When initially bare Cu(111), after adsorbing 18.2 F per nm² (0.66 nm² cell) is calculated with r2SCAN+rVV10 (remark: a rebuilt layer, which a real surface needn't reach), the mean q_Bader of added F (bound to 3 Cu, at least one of them > 0.6 Å above the F) is -0.72 e and the mean bond length d_F–Cu of an added F atom bound to 3 Cu with at least one of them over 0.6 Å higher than itself is 2.048 Å. We ran scalar-relativistic r2SCAN on the Ne–V pair (neutral atoms, isolated) (lowest electronic state found, unrestricted calculation) and found that its net unpaired electron count at an internuclear distance of 0.4 Å is 1, its net unpaired electron count at an internuclear distance of 0.45 Å is 1, its net unpaired electron count at an internuclear distance of 0.5 Å is 1, its net unpaired electron count at an internuclear distance of 0.6 Å is 1, its net unpaired electron count at an internuclear distance of 0.7 Å is 1 and its net unpaired electron count at an internuclear distance of 0.8 Å is 1. We ran r2SCAN+rVV10 on pseudomorphic W on Ag(100) (2 monolayers) and found that its vacuum level relative to the Fermi level is 4.71 eV, its min. distance, first deposited layer to substrate silver atoms is 2.92 Å, its Bader charge per atom in the first layer is 0.27 e, its abs(ms) per atom in the topmost layer, Hirshfeld partitioning is 0.00 μB and its d-band center (εd) of the topmost layer relative to EF is -0.02 eV. We ran TASK on r2SCAN geometries on GaAs (F-43m) with Si on 3.12% of the As sites (6.9×10²⁰ cm⁻³) (periodic array of neutral dopants, at the undoped r2SCAN lattice, no spin-orbit coupling) (remark: not checked against measurements) and found that its εv − εF for the undoped host with a jellium background at matched hole concentration is 0.235 eV. We ran PBE0-D3(BJ)//ωB97X-D3(BJ) on the gas-phase dissociative ionization e⁻ + (SiMe2OMe)2O → CH3Si(O)(CH3)OSi(CH3)2OCH3 + CH3⁺ + 2 e⁻ (parent molecule: 1,3-dimethoxytetramethyldisiloxane) (remark: not checked against measurements) and found that its 0 K thermochemical threshold energy is 13.84 eV. When a surface Rh atom (bonded to H and 9 Rh, and to P of the adsorbate; 0.1 Å above the adsorbate-free surface's top heavy atom; one of 2 alike) beside reacted PH3 (split into HP (on Rh) and 2 × H (on Rh)) on Rh(111) (clean surface) (areal coverage of 1.01 per square nanometer) is calculated with r2SCAN ΔSCF on r2SCAN+rVV10 geometries (remark: its lab check passed, but had no case like this; other products may be lower), the EB(Rh 3d5/2) (EF = 0, calibrated to one experimental line) is 307.18 eV, the ΔBE(Rh 3d5/2) vs. the substrate peak is -0.04 eV, the Rh 3d5/2 CLS in the initial-state approximation, relative to the substrate peak is -0.31 eV and the final-state (screening) contribution to the Rh 3d5/2 binding energy shift from the substrate line is 0.27 eV. We ran r2SCAN ΔSCF on r2SCAN+rVV10 geometries on a C atom (bonded to H, O and 2 C) of intact adsorbed iPrOH on clean NiAl(110) (areal coverage of 1.08 per square nanometer) (remark: not checked against measurements) and found that its initial-state part of the C 1s shift (relative to C bonded to H, O and 2 C in gaseous iPrOH, after adding the adsorbate-free surface's work function) is 1.73 eV. We ran RPBE on r2SCAN+rVV10 geometries on one platinum atom on free-standing graphene with a single carbon vacancy whose 3 rim atoms are replaced by nitrogen (remark: the same calculation in r2SCAN+rVV10 missed its lab check) and found that its E_ads at the most favorable site, referenced to the isolated atom, positive for binding is 2.19 eV, its saddle-point energy for passing through, measured from the free-atom limit is 0.15 eV, its ΔE at the most stable site, relative to an adatom on the defect-free sheet is -1.10 eV and its energy relative to an adatom on the pristine sheet at the transition state for passing through is 1.24 eV. When an unsupported (111) film with a thickness of 1.84 nm, made of CoSi₂ (Fm3̄m) (18 atomic layers, Si termination top and bottom, bulk-truncated d12(Si–Co) = 0.77 Å, 300 K, I ∥ [101̄], site-projected within atomic spheres) is calculated with r²SCAN, the G_layer/G_total (ballistic, layer 7 from the top, Si) is 1.6 %, the G_layer/G_total (ballistic, layer 8 from the top, Co) is 12.0 % and the G_layer/G_total (ballistic, layer 9 from the top, Si) is 1.4 %. We ran GGA-PBEsol on Sr₂TiO₄ in the Ruddlesden-Popper structure ((001) film clamped to the lattice of SrVO3, space group I4/mmm, the ideal Ruddlesden-Popper cell's axes a ≤ b) (remark: the same calculation in r2SCAN+rVV10 missed its lab check; r2SCAN+rVV10 missed a lab check of how strain shifts anatase's soft mode) and found that its soft-mode frequency along the a axis is 159 cm⁻¹, its ω_soft (E ∥ b) is 159 cm⁻¹, its soft TO mode frequency for E ∥ c is 210 cm⁻¹, its proportion of the ionic dielectric response along a arising from the soft phonon is 0.51, its soft-mode fraction of the ionic dielectric constant along b is 0.51 and its soft-mode dielectric strength normalised to the sum over all polar phonons (E ∥ c) is 0.35. We ran r2SCAN+rVV10//rev-vdW-DF2 on CCHCH₂O on the (111) surface of platinum (remark: the same calculation in rev-vdW-DF2 missed its lab check) and found that its formation energy (gas-phase references: CH₄, H₂O, H₂) is 3.89 eV. We ran LAK on r2SCAN geometries on an O atom (bonded to 3 In and 1 Zn; 3.87 Å from the defect) at interstitial H (charge -1; as a hydroxyl; nearest metals Ga at 2.4 Å, In at 2.5 Å, Zn at 2.6 Å, In at 2.7 Å and Zn at 2.7 Å) in non-crystalline InGaZnO₄ formed by cooling at 270 kelvin per picosecond (remark: such values missed their lab check; a learned potential made the glass; it may ionize in a larger cell; metals trap two of the electrons, and in HSE06 such forms are almost never as stable as charge +1; includes a lasting rearrangement of the glass) and found that its C_Q (e²qQ/h) of ¹⁷O is 1.73 MHz. When Si (Fd-3m) is measured, the defect level above the valence band is 1 eV (for C, acceptor (0/-), interstitial) and the defect level below the conduction band is 0.1 eV (for C, interstitial, acceptor, (0/-)). When the C interstitial in diamond cubic Si is calculated with r2SCAN with HSE06 band edges (remark: a charge may not be stable; a lower state may be missing), the acceptor level (0/-1) above Ev is 1.05 eV and the acceptor level (0/-1) below Ec is 0.09 eV. We ran rev-vdW-DF2 on the H₂O adsorption complex on clean Ti(0001) (coverage 0.84 per nm², reacted: split into O (on Ti) and 2 × H (on Ti), 2 O-H bonds opened) (remark: the same calculation in r2SCAN+rVV10 missed its lab check; the program warned about an electronic state; other products may be lower) and found that its reactive chemisorption energy, gas-phase reference (negative = exothermic) is -5.74 eV. When gaseous P2H4 (name: diphosphane) is calculated with binary-encounter-Bethe (BEB) theory on Hartree-Fock orbitals with an ωB97M-V threshold (remark: not checked against measurements), the total ionization cross section at an incident electron energy of 70 eV is 8.81 Å², the total ionization cross section at an incident electron energy of 100 eV is 8.14 Å², the total ionization cross section at an incident electron energy of 200 eV is 5.97 Å², the total ionization cross section at an incident electron energy of 500 eV is 3.29 Å² and the total ionization cross section at an incident electron energy of 1000 eV is 1.94 Å². We ran scalar-relativistic PBE0 on the F–Zn pair (neutral atoms, isolated) (lowest-energy state found, classical scattering from the repulsive branch, as a function of c.m. collision energy) (remark: not checked against measurements) and found that its σm at 100 eV is 2.44 Å², its σm at 300 eV is 1.40 Å², its σm at 1000 eV is 0.665 Å² and its σm at 3000 eV is 0.306 Å². When (1,3-cyclohexadiene)(p-cymene)ruthenium adsorbed on a full inhibitor layer of (dimethylamino)trimethylsilane (bound by SiMe3(NMe2) + H* → SiC3H9* + C2H7N; 2.8 per nm²) on non-crystalline SiO₂ with 4.1 surface OH groups per square nanometer (10 Pa gas pressure, 1.45 nm² cell) is calculated with transition-state theory on rev-vdW-DF2//r2SCAN+rVV10 (remark: not checked against measurements; one patch of a glass that a learned potential made; the slab has a lower form; with estimated vibrations), the common logarithm of the fraction of sites occupied by the intact molecule at equilibrium at 250 °C, disregarding reactions is -10.3. When an O atom (bonded to 4 Zn; 3.12 Å from the defect) at an O vacancy (charge 0; the missing O was bonded to 1 Ga and 3 Zn; nearest metals Zn at 1.4 Å, Zn at 1.6 Å, Zn at 2.0 Å, Ga at 2.5 Å and Zn at 2.9 Å) in a-In–Ga–Zn–O with cation ratio In:Ga:Zn = 1:3:6 is calculated with LAK on r2SCAN geometries (remark: such values missed their lab check; a learned potential made the glass), the C_Q (e²qQ/h) of ¹⁷O is 1.50 MHz. When the Cu interstitial in β-Ga₂O₃ is calculated with HSE (remark: a lower state may be missing; less sure for a partly filled d or f shell; a charge may not be stable; the carriers may be the host's own; the host's gap may be too narrow; this method missed its lab check), the triple donor level (+3/+2) above Ev is 0.20 eV and the triple donor level (+3/+2) below Ec is 4.03 eV. When an O atom (bonded to 4 In; 3.38 Å from the defect) at an O vacancy holding two H (charge +2; as one H on metal and a hydroxyl; the missing O was bonded to 4 In; nearest metals In at 2.0 Å, In at 2.3 Å, In at 2.4 Å, In at 3.0 Å and In at 3.7 Å) in am-In₂O₃ is calculated with r²SCAN (remark: not checked against measurements; a learned potential made the glass; without the cell's charged background, about 0.2 eV higher per unit of positive charge; with the core hole its sign may differ), the initial-state chemical shift of the O 1s binding energy from its mean in the defect-free film is 0.28 eV and the initial-state ΔBE(O 1s) vs. the same atom without the defect is -0.01 eV. We ran ωB97M-V/SMD//B3LYP-D4 with 12 explicit outer waters and a learned potential's vibrations on the aqueous conversion of [Zn(HO2)2(H2O)3] (trigonal bipyramidal, singlet, ligand bound by 2 O, protonated at O ×2) to [Zn(HO2)(H2O2)(OH)(H2O)2] (trigonal bipyramidal, singlet, ligand bound by 1 O and 1 OH, protonated at O ×2 and coordinated O) (balanced by liquid water; ligand, in any protonation state: peroxide) (remark: not checked against measurements; unsure by about 10 kJ/mol) and found that its standard Gibbs energy difference (products − reactants) at 25 °C is 6.0 kJ mol⁻¹. We ran HSE06-D3(BJ) on the band of the symmetric N-H stretch of weakly hydrogen-bonded NH2 bonded to Si (2 modes per cell) at the reacting site before the step N-H* + SiMe3Cl → N-SiMe2Cl* + CH4 on β-Si₃N₄(0001) with 6.0 NH₂/nm² and 6.0 NH/nm² (cell covering 1.5 square nanometres) (remark: such values missed their lab check in r2SCAN+rVV10) and found that its ω_harm (intensity-weighted mean) is 3549 cm⁻¹. We ran r2SCAN-D4/SMD//B3LYP-D4 on the aqueous cleavage of the Ge-H bond of GeH(GeH3)2-H (a cluster model of germanium) by HF with H3O⁺ (explicit solvation by 3 extra waters, 1 molar etchant in preassociated form, direct channel, not via an adduct) (remark: this method missed its lab check; the change with temperature is unreliable; ωB97M-V's barriers for Ge and SiGe are far above those from measured etch rates) and found that its lg(k/s⁻¹) per bond from Eyring theory at 80 °C and c(preassociated etchant) = 1 mol/L is -6.5. When Ga-doped rocksalt Al₀.₇₅Sc₀.₂₅N with 33.3% of the cation sites substituted (relaxed lattice parameters and positions (zero stress), one Al₂₀Ga₁₆Sc₁₂N₄₈ SQS, no configurational averaging) is calculated with GGA-PBEsol (remark: the same calculation in r2SCAN+rVV10 missed its lab check), the relative energy (wurtzite phase = 0) is 254.9 meV per formula unit.